First-principles data

germanium(001)–lanthanum tristannide interface | r2SCAN meta-GGA | interface energy: 0.27 J/m²
tetragonal yttrium disilicide (001)/indium phosphate (010) junction | r2SCAN+rVV10 | shortest distance across: 1.68 Å | interface dipole: -2.03 eV
P63/mmc C(0001) on F-43m GaP(110) | r2SCAN+rVV10 | shortest distance across: 3.38 Å | interface dipole: -0.31 eV
As in place of Si at the interface of TaSi2(10-10) on Si(001), 1.12×10¹⁴ per cm² | r2SCAN meta-GGA (remark: an idealized interface; this method failed its lab check) | shift of the electron barrier (doped less clean): 0.00 eV
vanadium aluminum carbide (0001)/KPrTe2(10-14) junction | r2SCAN+rVV10 (remark: this method failed a lab check: work of separation) | work of separation: 1.79 J/m²
nickel(111)/rock salt-type magnesium oxide (110) interface | r2SCAN+rVV10 with HSE06 band edges | electron barrier: 3.14 eV
Fm-3m Ir(110) on F-43m TmNiSb(110) | r2SCAN+rVV10 (remark: this method failed a lab check: work of separation) | work of separation: 3.74 J/m²
magnesium aluminate (100)/iron(100) junction | r2SCAN+rVV10 (remark: an idealized interface; this method failed its lab check) | inverse interface capacitance with relaxed ions: 0.1 m²/F | added equivalent oxide thickness with relaxed ions: 0.0 Å